monoclinic HfO2, O–Si defect pair (O(i)–Si(Hf)), charge +1, spin 1/2, about C1 symmetry, nucleus: O with 1 O at 1.32 Å, 1 Si at 1.83 Å and 1 Hf at 2.68 Å, part of the defect and with the most spin by HSE06 → isotropic ¹⁷O HFCC -48.1 MHz, axial component of the ¹⁷O hyperfine tensor, (A∥ − A_iso)/2 -96.2 MHz, N↑ − N↓ in the atom's Voronoi cell 0.524 electrons, PAW-sphere s spin population of the atom 0.009 electrons, N_p↑ − N_p↓ in the atom's PAW sphere 0.459 electrons
α-cristobalite SiO2(101) with a single-silanol density of 4.9 nm⁻², band of the Si-O stretch of OH bonded to Si (mixed with the motion of the slab's own bonds; one mode per cell) at the reacting site before the step O-HfCl3* + H2O → O-HfCl2(OH)* + HCl (earlier: HfCl4 binds at O-H and loses Cl as HCl), cell area 1.6 nm² by PBEsol → d_avg of the bonds involved in the stretching mode 1.643 Å
W [Im-3m, cubic], constant hydrostatic P = −2 GPa, tension ∥ [111], other σ_ij relaxed, σ and ε referenced to the state under P alone by r²SCAN → deformation enthalpy at 30% elongation 800.7 meV/atom
AlS monolayer of the GaSe structure type on a polar single-layer α-In2Se3 substrate, 2×2 on √3×√3 cells, rotated by 30°, the polar layer strained to fit, the polar layer's dipole towards GaSe-type AlS, which lies on its fourfold side by r2SCAN+rVV10 (remark: not checked against measurements) → valence band maximum relative to the vacuum above (at 0.53 of the way from Γ to K in the supercell's folded zone) -5.433 eV, layer-resolved VBM weight (layer 1, numbered bottom to top) 100 %, layer-resolved VBM weight (layer 2, numbered bottom to top) 0.00 %, E_CBM at the supercell Γ point with the upper vacuum level set to zero -4.286 eV, proportion of the conduction-band-edge state localised in layer 1 from the bottom 97 %, proportion of the conduction-band-edge state localised in layer 2 from the bottom 3 %
one adsorbed Mo atom on an Al(110) substrate by r2SCAN+rVV10 (remark: this method missed its lab check on barriers; the adatom is metastable, as it's lower once it enters or rearranges the surface; a lower route may have been missed) → adatom migration barrier for hopping in the second most favourable direction 2.197 eV
reaction cyclo[C(CH2CH3)(Si)CHCHCHCH]* → (EtCp)* + Si* on Si-terminated NiSi2(111) by rev-vdW-DF2 → r(C···Si) of the scissile bond in the transition structure 2.19 Å, rigid-slab imaginary frequency at the first-order saddle point, given as a positive number 133 cm^-1, transition-state net Bader charge of the adsorbate -0.27 e, zero-point vibrational energy correction to the forward reaction barrier -0.05 eV
InGaZnO4 quenched into the amorphous state at 3 K ps⁻¹, Ga atom (bonded to 4 O at 1.81 to 1.89 Å), defect-free, melt-quenched sample 4 by HSE06 on r2SCAN geometries (remark: such values missed their lab check; a learned potential made the glass) → ⁷¹Ga NMR quadrupolar coupling parameter C_Q 15.1 MHz
reaction Ru(C2H5)Cp(CO)2* + O* → Ru(C2H5)Cp(CO)* + CO2* on Ru(0001) precovered with 5.0 O per nm², surface cell area 1.59 nm² by RPBE//rev-vdW-DF2 (remark: the barrier may be too low, as DFT didn't follow the whole path; DFT didn't follow the whole path) → E_TS − E_IS, with the reactants adsorbed separately as the initial state 1.49 eV
HF/Y2O3(111) (bixbyite phase, coverage 1.5 nm⁻², clean starting surface), 1.94 nm² surface cell by r2SCAN+rVV10 → change in vacuum level on surface modification, aligned to the potential in the slab interior -0.34 eV
gaseous Rh(Me-amd)(CO), name: carbonyl(N,N'-dimethylacetamidinato)rhodium by ωB97M-V//ωB97X-D3(BJ) → Rh 4d weight in the hole orbital created by vertical ionization 64 %, N 2p weight in the hole orbital created by vertical ionization 25 %, Rh 5s weight in the hole orbital created by vertical ionization 4 %, rms radius of the orbital vacated by ionization without geometry relaxation 1.6 Å
two-atom system of uncharged H and Al in free space, pair energy minus the sum of the isolated-atom energies, lowest state found by scalar-relativistic MP2 (remark: not checked against measurements) → energy relative to the separated atoms at R = 1.2 Å -1.009 eV, energy relative to the separated atoms at R = 1.3 Å -1.996 eV
neutral complex [Ta(C5H7O2)(OH)4] in water, octahedral, singlet, ligand bound by 2 carbonyl O; ligand, in any protonation state: acetylacetonate by B3LYP-D4/C-PCM with no outer waters → shortest bond length from Ta to the ligand's carbonyl O 2.098 Å, longest bond length from Ta to the ligand's carbonyl O 2.143 Å, shortest Ta–OH bond length 1.926 Å, d_max(Ta–OH) 1.958 Å
SiH3 adsorbed on Sc/Si-terminated ScSi(010) (axes c < a < b) by RPBE//rev-vdW-DF2 (remark: the same calculation in rev-vdW-DF2 missed its lab check) → formation energy w.r.t. SiH4(g) + H2(g) -0.63 eV
the aqueous cleavage of the Si-C bond of Si(OH)3-CH2NH2 (a cluster model of a low-k film, as made or after a plasma) by HF, 3 further explicit waters, etchant at 1 mol/L, associative path by DLPNO-CCSD(T)/CBS//B3LYP-D4 plus ωB97M-V/SMD solvation (remark: this method missed its lab check) → activation free energy at 25 °C (largest rise from the reactants or any earlier minimum) 107.9 kJ/mol, log10 of the reaction rate per bond in 1/s from the Eyring equation at 25 °C with 1 M etchant -6.1
the gas-phase reaction SiCl3(OiPr) → SiCl3(OH) + propene by ωB97M(2)//PBE0-D3(BJ) (remark: not checked against measurements) → enthalpy of activation, ΔH‡, at T = 298 K for one step 224.1 kJ/mol
pristine GaAs(110) after adsorption of 8.9 HF/nm², 1.35 nm² surface cell by r2SCAN+rVV10 (remark: this method missed its lab check on level shifts) → change in vacuum level on surface modification, aligned to the potential in the slab interior 1.00 eV
bare amorphous Al2O3, Si atom (in SiH3; bonded to 3 H, and to O of the surface) of reacted SiH4 (split into SiH3 (on O) and H (on Al)), coverage 0.90 per nm² by r2SCAN on r2SCAN+rVV10 geometries (remark: one small patch, and a learned potential made the glass; other products may be lower) → ground-state partial charge on Si from Bader analysis 2.76 e, Bader atomic charge q(Si) in the core-hole final state, hole charge counted 2.13 e, increase in the adsorbate's Bader electron population with the core hole (an overestimate of the charge transfer) 0.28
bixbyite In2O3 [Ia-3], interstitial H, charge +1 by r²SCAN (remark: such values missed their lab check) → initial-state ΔE_B(O 1s), defective minus perfect crystal, for a single atom 3.6 Å from the defect centre (lower signed value of 2 site types there) 0.39 eV, initial-state ΔE_B(O 1s) w.r.t. perfect crystal (one atom at r = 3.6 Å from defect center, higher-valued of 2 site types at this r) 0.65 eV, ΔE_B(O 1s) relative to the perfect crystal (initial state, mean of 2 atoms 3.8 Å from the defect centre) 0.57 eV
amorphous 3:2:1 indium-gallium-zinc oxide, In atom (bonded to 5 O; 3.62 Å from the defect) at an O vacancy (charge +2; the missing O was bonded to 2 In and 1 Ga; nearest metals In at 2.2 Å, Ga at 2.3 Å, In at 2.6 Å, In at 3.0 Å and Ga at 3.4 Å) by LAK on r2SCAN geometries (remark: such values missed their lab check, which had only other elements; a learned potential made the glass) → indium-115 quadrupolar coupling C_Q -269 MHz
missing O atom near the interface of Al2O3 with 4H-SiC(0001), 0.5 Å into the amorphous Al2O3 from interface 2, the C face, (000-1), of 4H-SiC against Al2O3, at a site bonded to 1 Al + 1 C by HSE06 (remark: one site in one model) → net spin moment of the cell at charge -2 0.00 Bohr magnetons, shortest C–Al separation across the vacancy, charge state -2 2.31 Å
rutile SnO2, H–vacancy defect pair (H(i)–V(Sn)), charge -2, spin 1/2, about C1 symmetry, nucleus: Sn with 6 O at 1.95 to 2.09 Å, 4.74 Å from the atom with the most spin by r2SCAN on HSE06 geometries → N↑ − N↓ in the atom's Voronoi cell 0.000 electrons
wurtzite Al0.67Sc0.33N containing 12.5 at.% boron relative to total cations, 0 GPa, Al26Sc16B6N48 quasirandom supercell, single configuration, one polar domain by HSE06 (remark: not checked against measurements) → elastic modulus C11 296 GPa, elastic modulus C12 149 GPa, elastic modulus C13 124 GPa, elastic modulus C33 180 GPa, elastic modulus C44 99 GPa
clean TiN (100) facet, reaction APTES → C9H22NO3Si* + H* (by N-H scission, with the H going to the surface's N; APTES = (3-aminopropyl)triethoxysilane), 1.16 nm² supercell by r2SCAN+rVV10 (remark: crowded by its periodic images) → d_TS(H–N) of the bond formed in the reaction 1.17 Å, N–H separation at the saddle point for the bond that breaks 1.47 Å, lower bound on the saddle-point imaginary frequency 539 cm^-1
antipolar o-ZrO2 (001) film (Pbca, freestanding, 6 cation layers thick), Miller indices referred to a 10.1 × 5.3 × 5.1 Å cell, 5 H2O adsorbed per 53 Å² surface cell on each side by r2SCAN on r2SCAN+rVV10 geometries (remark: not checked against measurements) → formation energy relative to monoclinic P21/c bulk and gas-phase H2O at 0 K -67.7 meV per cation, polymorph energy of the bulk from which the slab was cut, measured from the monoclinic (P21/c) bulk 39.8 meV per cation
reaction Mo(CH3C(CH2)(CH3)N)((CH3)3CN)(N(CH3)2)2* → Mo((CH3)3CN)(N(CH3)2)2* + CH3C(CH2)(CH3)N* on Si-terminated Mo3Si(110) by r2SCAN+rVV10//rev-vdW-DF2 (remark: this method puts whole depositions too far uphill) → ΔE_rxn (species adsorbed separately) -0.37 eV
oxygen vacancy in amorphous In–Ga–Zn–O (In:Ga:Zn = 1:4:1), electron chemical potential at the CBM, ½O2 as the reservoir by HSE06 (relaxed in HSE06) (remark: a learned potential made the glass; not checked against measurements) → sample-to-sample σ of the lowest-site formation energy plus long-range migration barrier, q = +2 0.31 eV
gas-phase reaction BH2N(CH3)2 → BN(CH3)2 + H2 by PBE0-D3(BJ) (remark: the same calculation in ωB97M-V missed its lab check on main-group barriers) → ΔH‡ at 298 K for one step 373.2 kJ/mol, entropy of activation at 298 K and 1 bar for a single step 11 J/(mol K)
initially bare β-Si3N4(10-10), after adsorbing 3.0 HCl per nm², 1.32 nm² cell by r2SCAN+rVV10 (remark: a rebuilt layer, which a real surface needn't reach; from a provisional projection) → ⟨ICOHP⟩ of H–N bonds, added H bound to 1 N -8.59 eV, average H–N ICOBI of added H atoms coordinated to 1 N 0.83
amorphous In-Ga-O with In:Ga = 1:1, O atom (bonded to 1 In and 2 Ga at 1.84 to 2.11 Å), defect-free, melt-quenched sample 4 by r2SCAN with semicore states (remark: such values missed their lab check; a learned potential made the glass) → ¹⁷O quadrupolar coupling constant C_Q 6.74 MHz
an isolated pair of neutral B and Cs atoms, lowest electronic state found by scalar-relativistic r2SCAN (remark: the basis may hold a barely bound electron too tightly) → HOMO eigenvalue at an interatomic distance of 0.15 Å -0.91 eV, HOMO eigenvalue at an interatomic distance of 0.45 Å -0.90 eV
bimolecular gas-phase exchange BCl3 + SiH4 → BHCl2 + SiH3Cl by transition-state theory with Eckart tunneling on PBE0-D3(BJ)//ωB97X-D3(BJ) (remark: not checked against measurements) → log10(k_∞/cm³ molecule⁻¹ s⁻¹) at 100 °C -25.3, log10(k_∞/cm³ molecule⁻¹ s⁻¹) at 200 °C -22.6, log10(k_∞/cm³ molecule⁻¹ s⁻¹) at 300 °C -20.9, log10(k_∞/cm³ molecule⁻¹ s⁻¹) at 400 °C -19.6
splitting of chemisorbed SiClI3 into adsorbed SiI3 and a chlorine adatom on Si-terminated C54-type TiSi2(111) by harmonic transition-state theory on rev-vdW-DF2 (remark: this method missed its lab check on barriers; only an estimate, as no saddle converged) → log10 of the forward rate coefficient in s⁻¹ at 200 °C 8.2, log10 of the forward rate coefficient in s⁻¹ at 300 °C 8.9, log10 of the forward rate coefficient in s⁻¹ at 400 °C 9.4, common logarithm of the rate constant of the back reaction in s⁻¹ per site, at 300 °C and unit coverages 0.1, log10 of the reaction probability per incident gas molecule at 300 °C -2.4